Computed values

| crystal | symmetry | system | method | remark | maximum atom-resolved spin moment [μB] |
|---|---|---|---|---|---|
| tetragonal SrHfO3 | I4/mcm | Y substituting for Hf, 1 in 6 | WC | doubtful: the cell's symmetry or starting geometry may have kept it from a lower structure | 0.232 |